Computed values

Task: estimate the LDA result for CaN2Nb2 (R-3m) (compare: mixture).
Answer: calculated Kohn–Sham gap in the local-density approximation (LDA) 0.00 eV